DFT results

perovskite-phase SrTiO3 with Ba occupying 5 of the Sr sites in 8 formula units, one quasi-random cell, stress-free, space group Cm, pseudocubic axes a ≤ b ≤ c by r2SCAN+rVV10 (remark: not checked against measurements; the cell is polar, so this may be a frozen ferroelectric's response; omits the quantum motion that keeps real SrTiO3 non-polar; includes local shifts around the defects) => ionic polarization from formal charges 19.7 μC/cm²
BaTiO3 perovskite with 2 H_i and 1 V_Ba per 8 f.u., lowest arrangement found, stress-free, space group P1, pseudocubic axes a ≤ b ≤ c by DFT (PBEsol) (remark: not checked against measurements; the cell is polar, so this may be a frozen ferroelectric's response; includes local shifts around the defects) => ionic polarization from formal charges 18.0 μC/cm²
rutile TiO2, (110) film strained 50% of the way to the lattice of RuO2, space group Cmm2, the ideal rutile cell's axes a ≤ b by r2SCAN+rVV10 (remark: not checked against measurements; functionals disagree on how polar it is; the cell is polar, so this may be a frozen ferroelectric's response; undoped rutile TiO2 comes out much too soft) => ionic polarization from formal charges 12.8 μC/cm²
8-formula-unit anatase TiO2 supercell with 1 S substituted for O, stress-free, space group P1, the ideal anatase cell's axes a ≤ b by DFT (PBEsol) (remark: not checked against measurements; functionals give different space groups; the cell is polar, so this may be a frozen ferroelectric's response; includes local shifts around the defects) => ionic polarization from formal charges 14.2 μC/cm²
perovskite-phase SrTiO3 with Ba occupying 3 of the Sr sites in 4 formula units, lowest arrangement found, (001) film at -2% biaxial strain, space group P4mm, pseudocubic axes a ≤ b by DFT (LDA) (remark: not checked against measurements; for one orientation of the dopants; the cell is polar, so this may be a frozen ferroelectric's response; omits the quantum motion that keeps real SrTiO3 non-polar; includes local shifts around the defects) => ionic polarization from formal charges 22.5 μC/cm²
rutile-phase TiO2 containing 2 Y in place of Ti and 1 vacant O site per 24 formula units, lowest arrangement found, stress-free, space group P1, the ideal rutile cell's axes a ≤ b by r2SCAN+rVV10 (remark: not checked against measurements; the rutile cell can't hold a distortion that may lower it; the cell is polar, so this may be a frozen ferroelectric's response; undoped rutile TiO2 comes out much too soft; includes local shifts around the defects) => ionic polarization from formal charges 6.7 μC/cm²
(Y, Ta) co-doped CaTiO3 perovskite (1 Y and 1 Ta on Ti sites per 8 f.u.), lowest arrangement found, stress-free, space group P1, pseudocubic axes a ≤ b ≤ c by DFT (LDA) (remark: not checked against measurements; the cell is polar, so this may be a frozen ferroelectric's response; includes local shifts around the defects) => ionic polarization from formal charges 4.8 μC/cm²
rutile TiO2 with 1 Lu for Ti and 1 Ta for Ti in 8 formula units, lowest arrangement found, stress-free, space group Cm, the ideal rutile cell's axes a ≤ b by DFT (LDA) (remark: not checked against measurements; the cell is polar, so this may be a frozen ferroelectric's response; undoped rutile TiO2 comes out much too soft; includes local shifts around the defects) => ionic polarization from formal charges 3.1 μC/cm²
coherent rutile TiO2/HfO2 multilayer with periodic (100) stacking, 1 and 1 cation planes in turn, stress-free, space group Cmm2, the ideal rutile cell's axes by DFT (PBEsol) (remark: not checked against measurements; the cell is polar, so this may be a frozen ferroelectric's response; its symmetry isn't settled; undoped rutile TiO2 comes out much too soft) => ionic polarization from formal charges 22.5 μC/cm²
perovskite-phase BaTiO3 with Sn occupying 1 of the Ti sites in 8 formula units, stress-free, space group R3m, pseudocubic axes a ≤ b ≤ c by DFT (PBEsol) (remark: not checked against measurements; the cell is polar, so this may be a frozen ferroelectric's response; includes local shifts around the defects) => ionic polarization from formal charges 19.4 μC/cm²
Ruddlesden-Popper phase Sr4Ti3O10, (001) film at +3% biaxial strain, space group Aea2, the ideal Ruddlesden-Popper cell's axes a ≤ b by r2SCAN+rVV10 (remark: not checked against measurements; the Ruddlesden-Popper cell can't hold tilts that may lower it; the cell is polar, so this may be a frozen ferroelectric's response) => ionic polarization from formal charges 22.7 μC/cm²
Ruddlesden-Popper phase Sr2TiO4, (001) film at +2% biaxial strain, space group Fmm2, the ideal Ruddlesden-Popper cell's axes a ≤ b by DFT (PBEsol) (remark: not checked against measurements; functionals disagree on whether it's polar; the cell is polar, so this may be a frozen ferroelectric's response) => ionic polarization from formal charges 7.4 μC/cm²
anatase cell of 8 TiO2 units with 1 Zn and 2 Ta occupying Ti positions, lowest arrangement found, stress-free, space group Cm, the ideal anatase cell's axes a ≤ b by DFT (PBEsol) (remark: not checked against measurements; the cell is polar, so this may be a frozen ferroelectric's response; includes local shifts around the defects) => ionic polarization from formal charges 2.2 μC/cm²
perovskite-type SrTiO3, (110) film at +1% biaxial strain, space group Cc, pseudocubic axes a ≤ b by DFT (PBEsol) (remark: not checked against measurements; the cell is polar, so this may be a frozen ferroelectric's response; omits the quantum motion that keeps real SrTiO3 non-polar) => ionic polarization from formal charges 17.7 μC/cm²
perovskite SrTiO3 with 7 Ca for Sr in 8 formula units, one quasi-random cell, stress-free, space group Pm, pseudocubic axes a ≤ b ≤ c by r2SCAN+rVV10 (remark: not checked against measurements; functionals disagree on how polar it is; the cell is polar, so this may be a frozen ferroelectric's response; omits the quantum motion that keeps real SrTiO3 non-polar; includes local shifts around the defects) => ionic polarization from formal charges 5.8 μC/cm²
perovskite-phase CaTiO3 with Sn occupying 4 of the Ti sites in 8 formula units, one quasi-random cell, stress-free, space group P1, pseudocubic axes a ≤ b ≤ c by DFT (PBEsol) (remark: not checked against measurements; the cell is polar, so this may be a frozen ferroelectric's response; includes local shifts around the defects) => ionic polarization from formal charges 6.2 μC/cm²